Calculated properties

reaction Si(CH3)(OC(CF3)(CHC(CF3)(O)))* → hfac* + SiCH3* on Ru(0001), hfac: hexafluoroacetylacetonate by harmonic transition-state theory on RPBE//rev-vdW-DF2 => log10 kf(200 °C) in s⁻¹ 10.3, log10 kf(300 °C) in s⁻¹ 10.8, log10 kf(400 °C) in s⁻¹ 11.1, log₁₀(k_−1/s⁻¹), reverse step, per site with θ = 1 for each reacting adsorbate, T = 300 °C 8.8
CH2NH(a) → CHNH(a) + H(a) on the Mo(110) facet by harmonic transition-state theory on r2SCAN+rVV10//rev-vdW-DF2 (remark: the same calculation in rev-vdW-DF2 missed its lab check on barriers) => log10 kf(200 °C) in s⁻¹ 10.4, log10 kf(300 °C) in s⁻¹ 11.0, log10 kf(400 °C) in s⁻¹ 11.3, log₁₀(k_−1/s⁻¹), reverse step, per site with θ = 1 for each reacting adsorbate, T = 300 °C 3.7, log10 of the reactive uptake coefficient per gas-surface collision at T = 300 °C 0.0